| crystal | method | remark | segregation energy from the Nb lattice interior, most stable bulk site as reference (negative = stable segregation) [eV] |
|---|---|---|---|
| C diffusion along the Σ3(111)[1-10] symmetric tilt GB in bcc Nb | DFT-PBEsol | the same calculation in r2SCAN missed its lab check; a lower structure of the clean boundary exists | -0.56 |